First-principles data

According to PET-MAD-S 1.6 (machine-learned potential), monoclinic ordered Hf₀.₅Ti₀.₅Si(010) surface (P2₁/m, No. 11) (thickness t = 7.4 Å) has a γ_surf of 2.0 J/m². At the EAM (force field) level, the (100) surface of D022 TaAl3 (I4/mmm) (5.8 Å film) shows a γ_surf of 1.1 J/m². According to PET-MAD-S 1.6 (machine-learned potential), monoclinic V₂Hf₂CN₃(010) surface (C2/m, No. 12) (thickness t = 7.7 Å) has a γ_surf of 2.9 J/m². According to PBEsol+D3, the (110) surface of orthorhombic tridymite (silica) (C222₁, No. 20) (thickness t = 4.4 Å) (remark: doubtful: it includes the strain energy of another functional's geometry) has a γ_surf of 0.6 J/m². Experiment gives SiO2 (amorphous) a mean surface energy of 0.26 J/m² (296 K, total surface energy, anhydrous, heat of solution). According to PET-MAD-S 1.6 (machine-learned potential), orthorhombic ordered Ga₀.₈Al₀.₂As(100) surface (Imm2, No. 44) (thickness t = 4.0 Å) has a γ_surf of 0.6 J/m². According to PET-OMat-S (machine-learned potential), cubic Mn₃Ge(111) surface (Pm-3m, No. 221) (thickness t = 4.1 Å) has a γ_surf of 1.7 J/m². At the LDA level, the (100) surface of In3AsSb2 (I-4m2) (6.8 Å film) (remark: doubtful: it includes the strain energy of another functional's geometry) shows a γ_surf of 0.6 J/m². According to r²SCAN+D3(BJ), the (100) surface of KIn4 (I4/mmm) (7.4 Å film) (remark: doubtful: it includes the strain energy of another functional's geometry) has a γ_surf of 0.6 J/m².